DFT results

[HSEsol] Rb₃CoH₆ in Fm3̄m: electron effective mass = 0.69 electron masses